C18H10F3NO6S4 in P-1, at 3 GPa | rVV10 (remark: doubtful) | hole eff. mass (directional harmonic avg.): 2.411 m_0